the reactant complex of the gas-phase protolysis Hf(NH2)2F2 + NH3 → Hf(NH2)3F + HF, singlet by ωB97X-D3(BJ) -> Hf-F distance (bond that the reaction breaks) 1.95 Å, Hf-F Mayer bond order (bond that the reaction breaks) 0.92, H-N distance (bond that the reaction breaks) 1.02 Å, H-N Mayer bond order (bond that the reaction breaks) 0.97, Hf-N distance (bond that the reaction forms) 2.46 Å, Hf-N Mayer bond order (bond that the reaction forms) 0.28
reaction intermediate of HfF4 + Ga(CH3)3 → Hf(CH3)F3 + Ga(CH3)2F (ligand exchange, gas phase), singlet state, old and new bonds both present by ωB97X-D3(BJ) -> Hf-F distance (bond that the reaction breaks) 2.06 Å, Hf-F Mayer bond order (bond that the reaction breaks) 0.60, Ga-C distance (bond that the reaction breaks) 2.03 Å, Ga-C Mayer bond order (bond that the reaction breaks) 0.84, Hf-C distance (bond that the reaction forms) 2.69 Å, Hf-C Mayer bond order (bond that the reaction forms) 0.25
the reactant complex of the gas-phase protolysis Hf(NH2)F3 + NH3 → Hf(NH2)2F2 + HF, singlet by ωB97X-D3(BJ) -> Hf-F distance (bond that the reaction breaks) 1.94 Å, Hf-F Mayer bond order (bond that the reaction breaks) 0.92, H-N distance (bond that the reaction breaks) 1.02 Å, H-N Mayer bond order (bond that the reaction breaks) 0.97, Hf-N distance (bond that the reaction forms) 2.42 Å, Hf-N Mayer bond order (bond that the reaction forms) 0.32